First-principles data

Formula  Case  Functional  Remark  Minimum E_seg with respect to an equivalent bulk NiAl site (negative if bound) [eV]
silicon occupying nickel sites at a Σ7 (321)/[-111] symmetrical tilt boundary in NiAl with the CsCl structure  1.09 solutes per nm² of boundary  RPBE  not checked against measurements  -1.20